Au7Zn2Ga2 [Imm2], (010) surface, 18.5 Å film by r2SCAN -> average DOS within approximately ±0.2 eV of the Fermi level 0.272 states/eV per atom